{"formula": "gaseous C4HF10Sb (SMILES FC(F)(F)[C](F)(F)[SbH][C](F)(F)C(F)(F)F)", "case": "from the solid, SG P21/c, 4 formula units in the primitive cell, crystallographic disorder modelled as ordered", "xc": "rev-vdW-DF2", "dipole moment [D]": 2.41, "lowest harmonic wavenumber [cm-1]": 15, "mean Sb-C bond length [Å]": 2.265}
{"formula": "a single S adatom on bare AlN(10-10)", "xc": "HSE06+D3(BJ)//r2SCAN+rVV10", "remark": "not checked against measurements", "adsorption energy from the free atom (negative if bound) [eV]": -3.721}
{"formula": "Sn at the coincidence interface of Ru(0001) with Al-terminated α-Al₂O₃(0001)", "case": "one impurity atom per 0.76 nm², near-coincidence match of 3:1 surface cells, in-plane rotation 30°, misfit accommodated by straining Al₂O₃ -1.6% and -1.6%", "xc": "GGA-PBEsol", "remark": "the same calculation in r2SCAN missed its lab check; an idealized interface, with no sites tried inside the Al2O3; the cell's two interfaces act on each other across the thin layer; a lower structure may exist; a lower, rearranged form isn't counted", "Rice-Wang change in the work of separation per solute atom (negative if embrittling) (solute on the Ru fracture surface) [eV]": -2.61}
{"formula": "clean GaSb(110)", "case": "recoil ejection of Sb from the surface, T = 0 K, cell area A = 1.58 nm², E_recoil = 7.927 eV, outward and ⊥ surface, outermost Sb bound to 3 substrate Ga atoms, single trajectory", "xc": "r2SCAN molecular dynamics", "gain in potential energy (at 159.54 fs) [eV]": 5.56, "gain in potential energy (at 207.54 fs) [eV]": 6.26}
{"formula": "interstitial H in amorphous In-W oxide (In:W = 14:1)", "case": "156-atom sample no. 3", "xc": "r²SCAN", "remark": "a learned potential made the glass; not checked against measurements", "mean energy over all O sites, relative to the most stable form found (charge +1) [eV]": 0.84, "standard deviation of the energy over all O sites (charge +1) [eV]": 0.37}
{"formula": "cubic RuSi", "sg": "Pm3̄m", "case": "cadmium substitutional on ruthenium, rich limits from the elemental reference phases or the onset of spontaneous vacancy formation, neglecting secondary compound phases", "xc": "r²SCAN", "remark": "not checked against measurements; may not be converged with the cell's size", "solution energy (Ru-rich, Cd from bulk Cd) [eV]": 4.10, "solution energy (Si-rich, Cd from bulk Cd) [eV]": 3.83}
{"formula": "N DB with two Si back bonds near the Si₃N₄/(001) Si interface", "case": "0.0 Å into the Si from interface 2, total charge -1, reaction: N-H + H in a bond of the channel → bare N + H2", "xc": "HISS", "remark": "one path at one site in one model; the bonds that change differ from those named; not checked against measurements", "energy of the initial state relative to the neutral dangling bond alone, H2 in the gas and an electron at the conduction edge of Si [eV]": -1.65, "energy of the transition state relative to the neutral dangling bond alone, H2 in the gas and an electron at the conduction edge of Si [eV]": -0.30}
{"formula": "ferroelectric orthorhombic HfO₂", "case": "lanthanum substitutional on hafnium complexed with a hydrogen interstitial defect, charge -1, spin 1/2, about C1 symmetry, nucleus: La with 8 O at 2.26 to 3.02 Å and 1 H at 2.34 Å, part of the defect, 2.34 Å from the atom with the most spin", "xc": "r2SCAN on HSE06 geometries", "remark": "this charge is never the stable one; the electron may be partly the host's own", "net spin on the atom (in its Voronoi cell) [electrons]": 0.007}
{"formula": "interstitial Si near the interface of SiO2 on Si(001) (model 3)", "case": "in amorphous SiO₂, 0.2 Å from interface 1, coordinated by 2 O and 2 Si in charge state +2 and by 1 O and 2 Si in charge state 0", "xc": "TASK", "remark": "one site in one model; the defect moves or rebonds away from this site; its depth differs with its charge; the same calculation in HSE06 missed its lab check", "effective correlation energy U (charge +1) [eV]": 1.16}
{"formula": "sapphire (Al₂O₃)", "case": "molybdenum substitutional on aluminum, M_tot = 1 μ_B at q = +2, M_tot = 2 μ_B at q = +1", "xc": "HISS", "remark": "such values missed their lab check", "relaxation energy (charge +2, from the geometry of charge +1) [eV]": 1.26, "Huang Rhys factor (charge +2, from the geometry of charge +1)": 15, "effective phonon energy (charge +2, along the +2/+1 configuration coordinate) [meV]": 75, "relaxation energy (charge +1, from the geometry of charge +2) [eV]": 1.31, "Huang Rhys factor (charge +1, from the geometry of charge +2)": 16, "effective phonon energy (charge +1, along the +2/+1 configuration coordinate) [meV]": 71}
{"formula": "polar orthorhombic (Pca21) ZrO2 with N on 3.12% of the anion sites and compensating vacancies on 1.56% of the O sites", "case": "clamped to the polar phase's (001) plane at +2% biaxial strain, in its own lowest orientation, Zr32O61N2 cell", "xc": "LDA", "remark": "not checked against measurements", "shortest edge of the pseudocubic cell [Å]": 4.953, "middle edge of the pseudocubic cell [Å]": 5.120, "longest edge of the pseudocubic cell [Å]": 5.312}
{"formula": "Co migration along the Σ5 (210)[001] symmetric tilt grain boundary in fcc Rh", "xc": "RPBE", "remark": "the same calculation in r2SCAN missed its lab check", "activation energy including any defect formation (along [001]) [eV]": 1.49, "activation energy including any defect formation (along [1-20]) [eV]": 2.00, "activation energy in the easiest direction minus the bulk's [eV]": -1.72, "activation energy in the easiest direction minus the bulk's, plus the segregation energy [eV]": -1.93}